DFT results

Crystal, Case, Method, Remark, "Core-level Ir 4f7/2 binding energy (from the Fermi level, calibrated to one measured line) [eV]", Core-level Ir 4f7/2 binding-energy shift (relative to the substrate's own line) [eV]
bare Ir(111), "surface Ir atom (bonded to 9 Ir, and to Cl of the adsorbate; 0.1 Å above the adsorbate-free surface's top heavy atom; one of 2 alike) beside intact adsorbed MoCl5, coverage 0.98 per nm²", RPBE ΔSCF on r2SCAN+rVV10 geometries, "its lab check passed, but had no case like this; may be in another magnetic state", 60.50, -0.31